Calculated properties

Compound & Space group & Theory & Result & observed \\
\hline
AlCoCu2 & P4mm & MACE-MPA-0 (machine-learned potential) & bulk modulus 152 GPa & - \\
Cu & - & GGA-PBEsol & density of states within about 0.2 eV of the Fermi level 0.299 states/eV per atom; mean Fermi velocity 10.85 10⁵ m/s; Drude plasma energy (mean over directions) 9.075 eV; resistivity times mean free path, ρλ (mean over directions) 6.516 10⁻¹⁶ Ω m² & plasma energy = 8.9 eV \\